DFT results

crystal; system; functional; remark; E_B(N 1s) (adsorbate-free surface E_vac = 0, calibrated to one experimental line) [eV]; N 1s binding energy shift relative to the substrate peak [eV]
AlN(10-10) fully covered with Al-NH2 and N-H groups (one NH2 per top Al, one H per top N); "surface N atom (bonded to Al, and to Ti of the adsorbate; accepting an H bond from N; 0.1 Å below the adsorbate-free surface's top heavy atom) beside the adsorbed product of the step N-H* + TiCl4 → N-TiCl3* + HCl, coverage = 1.08/nm2"; HSE06 ΔSCF on r2SCAN+rVV10 geometries; "its lab check passed, but had no case like this; the product may have lower forms"; 399.31; -1.62